Simulation summary

Calculations on tetrakis(dimethylamido)hafnium adsorbed on a full inhibitor layer of 1,3-diisopropylimidazol-2-ylidene (bound by IiPr → C9H15N2* + ½ H2; 1.9 per nm²), less one molecule per cell, on bare Ru(0001) (1.57 nm² cell) with r2SCAN+rVV10 (remark: it binds more strongly between the inhibitors) yield a shortest distance from the molecule's H to the surface's Ru of 2.26 Å, a vertical distance of the precursor's Hf above the undisturbed layer's highest heavy atom of 1.3 Å and a net QTAIM (Bader) charge of the adsorbed species of -0.05 e.
Calculations on H2 adsorbed on amorphous MoO3 with 4.1 OH per nm² (a model of molybdenum's native oxide), carrying the product of Ru(cymene)(chd) → Ru(cymene)* + chd (1.46 nm² cell) with r2SCAN+rVV10 (remark: includes a rearrangement of the surface; one patch of a glass that a learned potential made; the precursor's own reaction is doubtful) yield a shortest distance from the molecule's H to the surface's Ru of 1.79 Å, a maximum H-H bond elongation in the molecule upon adsorption of 12 % and a net QTAIM (Bader) charge of the adsorbed species of 0.04 e.
Calculations on H2 adsorbed on amorphous Ta2O5 with 4.7 OH per nm², carrying the product of Ru(PhEt)(Et-chd) → RuC8H12* + C8H10* (and then C8H10 leaves to the gas) (1.27 nm² cell) with r2SCAN+rVV10 (remark: includes a rearrangement of the surface; one patch of a glass that a learned potential made; the precursor's own reaction is doubtful; the slab has a lower form) yield a shortest distance from the molecule's H to the surface's Ru of 1.71 Å, a maximum H-H bond elongation in the molecule upon adsorption of 19 % and a net QTAIM (Bader) charge of the adsorbed species of -0.07 e.
Calculations on H2 adsorbed on Si(100)-(2×1), with one H on each dimer atom, carrying the product of RuO4 → RuO3* + O* (with further changes of bonds, opening one of the surface's Si-Si bonds, with one of its O inserted into a bond of the surface) (1.18 nm² cell) with r2SCAN+rVV10 (remark: the precursor's own reaction is doubtful; the reference surface relaxed to a lower form) yield a shortest distance from the molecule's H to the surface's Ru of 3.17 Å.
With r2SCAN+rVV10, we obtain for H2 adsorbed on amorphous Al2O3 with 7.2 OH per nm², carrying the product of O-H* + RuCp2 → O-Ru(C5H5)* + CpH (1.11 nm² cell) (remark: a bond of the adsorbed molecule is much longer than in the gas; one patch of a glass that a learned potential made; the slab has a lower form) a shortest distance from the molecule's H to the surface's Ru of 1.68 Å, a maximum H-H bond elongation in the molecule upon adsorption of 20 % and a net QTAIM (Bader) charge of the adsorbed species of -0.05 e.
Calculations on H2 adsorbed on β-Si3N4(0001) with 6.0 OH and 6.0 NH per nm², carrying the product of O-H* + Ru(EtCp)(dmpd) → O-Ru(EtCp)* + Hdmpd (1.50 nm² cell) with r2SCAN+rVV10 (remark: includes a rearrangement of the surface; the reference surface relaxed to a lower form; the slab has a lower form) yield a shortest distance from the molecule's H to the surface's Ru of 1.73 Å, a maximum H-H bond elongation in the molecule upon adsorption of 15 % and a net QTAIM (Bader) charge of the adsorbed species of -0.02 e.
Calculations on H2 adsorbed on Cu2O(100) with 5.6 bridging OH per nm² (a model of copper's native oxide), carrying the product of O-H* + Ru(acac)2(CO)2 → O-Ru(acac)(CO)2* + Hacac (1.43 nm² cell) with r2SCAN+rVV10 (remark: the precursor's own reaction is doubtful; the reference surface relaxed to a lower form) yield a shortest distance from the molecule's H to the surface's Ru of 1.74 Å, a maximum H-H bond elongation in the molecule upon adsorption of 14 % and a net QTAIM (Bader) charge of the adsorbed species of 0.04 e.